Simulation summary

Q: What does r2SCAN+rVV10 give for Rb2TaBr5Cl (space group I4mm)?
A: The electron effective mass mn* (density of states) is 2.4 m0, the Nc at room temperature is 9.5e+19 cm⁻³, the gap to the next-higher conduction band in the same spin channel is 0.05 eV, the hole mass is 19 m0, the effective hole mass for density of states calculations is 10 m0 and the valence band effective density of states Nv at room temperature is 7.9e+20 cm⁻³.

Q: What does r2SCAN + spin-orbit coupling give for Bi3O2S3 (space group I4/mmm)?
A: The valence-band spin splitting is 0.00 meV, the spin-splitting parameter α of the valence band is 0.00 eV Å, the SOC-induced conduction-band spin splitting is 0.00 meV and the coefficient α of the linear-in-k spin splitting in the conduction band is 0.00 eV Å.

Q: What does r2SCAN give for CaAg8Bi3 (space group #156)?
A: The DOS at the Fermi level (SOC included) is 0.28 per eV per atom.

Task: estimate the r2SCAN result for TiRhPdAl (space group #119).
Answer: absorptive part of the interband relative permittivity at 0.5 eV 43, absorptive part of the interband relative permittivity at 0.75 eV 31, absorptive part of the interband relative permittivity at 1 eV 29, absorptive part of the interband relative permittivity at 1.25 eV 27, absorptive part of the interband relative permittivity at 1.5 eV 27 and absorptive part of the interband relative permittivity at 2 eV 22

Q: What does r2SCAN give for Mn2CrAl (space group #225)?
A: The saturation magnetic polarisation Js is 0.88 T and the degree of spin polarisation at the Fermi energy is -25 %.

Q: What does r2SCAN give for Zn4O3S (space group #121)?
A: The compression modulus is 126 GPa.

Q: What does r2SCAN give for Mg6Cu2Al (space group #71)?
A: The resistivity–mean free path product along the worst axis is 18.2 ×10⁻¹⁶ Ω m².

Q: What does HSE06 give for Fr2K(CO3)2 (space group #12)?
A: The max abs(m) in O atomic spheres is 0.11 μ_B.

Q: What does r2SCAN give for LaPd2Zn (space group #166)?
A: The λ at the reflectance dip is 520 nm and the R at the reflectance dip is 41 %.

Task: estimate the r2SCAN result for Sc2Rh4ZnAl (space group #123).
Answer: Fermi-level DOS projected onto Sc 3d orbitals (per eV per Sc atom) 0.32, Fermi-level DOS projected onto Rh 4d orbitals (per eV per Rh atom) 0.25, Fermi-level DOS projected onto Zn 3d orbitals (per eV per Zn atom) 0.007 and Fermi-level DOS projected onto Al 3p orbitals (per eV per Al atom) 0.32

Task: estimate the r2SCAN shifted to the HSE06 gap result for RuMo2S4 (space group #2).
Answer: theoretical absorption edge offset above Eg 0.01 eV, direct-transition absorption onset at α = 10 × 10⁴ cm⁻¹ 1.61 eV, α_dir(589 nm) 30 per μm and η_max of an ideal 0.5 μm thick solar cell (direct transitions only) 31.8 %

Q: What does r2SCAN give for RhIr3Ga4 (space group #123) (remark: metallic, and in good metals electrons carry most of the heat)?
A: The Pugh's ratio B/G is 3.71, the speed of sound (longitudinal) is 4.71 km s⁻¹, the vt is 2.10 km s⁻¹, the vm is 2.37 km s⁻¹, the Debye temperature is 294 K and the minimum lattice contribution to the thermal conductivity is 0.86 W/m·K.

Task: estimate the r2SCAN+rVV10 result for Na3InCl6 (space group P-31c).
Answer: Cl NQCC (absolute value) 20.4 MHz and position of the highest-frequency peak in the chlorine NQR spectrum 10.3 MHz

Task: estimate the r2SCAN+U result for BaFe(SO4)2 (space group #2).
Answer: elastic constant C24 2.2 GPa, elastic constant C25 -0.9 GPa, elastic constant C26 0.7 GPa, elastic constant C34 -0.9 GPa, elastic constant C35 -0.3 GPa and elastic constant C36 -0.2 GPa

Task: estimate the r2SCAN result for Yb2RuOsO6 (space group #12).
Answer: dNN(Os–O) 1.98 Å, dNN(Ru–O) 2.04 Å and dNN(Yb–O) 2.25 Å

Task: estimate the r2SCAN result for Ti2TaW6 (space group #12).
Answer: optical absorption per unit volume of a small spherical particle in water between 400 and 700 nm 12 μm²/μm³ and optical absorption per unit volume of a small spherical particle in water between 700 and 1350 nm 4.1 μm²/μm³